compound & symmetry & case & theory & remark & result \\
\hline
ZrWMoN2 & Cc & - & DFT (r2SCAN) & - & cell length a 8.883 Å; unit cell dimension b 5.251 Å; cell length c 5.994 Å; density ρ 10.84 g/cm³; mean nearest-neighbour distance 2.097 Å; interaxial angle β in the conventional cell 119.0 ° \\
ZrSSe & P21/m & +1.5% biaxial strain parallel to (100), zero out-of-plane strain & PET-OMAD-S+D3(BJ) (machine-learned potential) & - & total energy per atom referenced to zero strain 4.370 meV/atom; direction-averaged in-plane stress σip (positive for tension) 2.131 GPa \\
Zn2CdS3 & Cc & external pressure of 8 GPa & Stillinger-Weber (force field) & - & V/N 19.7 Å^3/atom \\
TaLiNa2S4 & P-42m & -1% [100] uniaxial strain & DFT (LDA) & - & total energy per atom referenced to zero strain 0.424 meV/atom; axial stress under uniaxial loading (tensile positive) -0.284 GPa \\
CoMoTa2 & P4/mmm & - & hybrid DFT (HSE06) & - & density of states within about 0.2 eV of the Fermi energy 0.524 states/eV per atom; average electron speed at the Fermi level 3.795 10⁵ m/s \\
ordered Sn0.25Ge0.25Si0.5O2 & Immm & - & DFT (r2SCAN) & - & hole effective mass mh* harmonically averaged over directions 1.342 m_e \\
ordered Mg0.5Cd0.25Zn0.25S & I-42m & - & PET-OMAD-S (machine-learned potential) & - & V/N 22.2 Å^3/atom \\
3R-MoS2 & - & +3% strain along [11-20], no Poisson relaxation & DFT (LDA) & - & total energy per atom referenced to zero strain 10.36 meV/atom; axial stress under uniaxial loading (tensile positive) 6.527 GPa \\
ordered Ga0.4Al0.6P0.6As0.4 & R3m & +1% isotropic strain within the (0001) plane & DFT-PBEsol & without LO-TO splitting & highest-frequency Γ mode without LO–TO splitting 441 cm-1 \\
Ga3AlAs2Sb2 & Pmm2 & on the lattice of Ga3AlP2Sb2 & GW (G0W0@HSE06) & - & computed energy gap 1.19 eV \\
ordered Sn0.25Si0.75O2 & P1 & - & DFT-PBEsol & - & V/N 17.5 Å^3/atom \\
ordered InP0.25Sb0.75 & R3m & -3% isotropic strain within the (0001) plane & r2SCAN+SOC & - & total energy per atom referenced to zero strain 19.06 meV/atom; direction-averaged in-plane stress σip (positive for tension) -3.239 GPa \\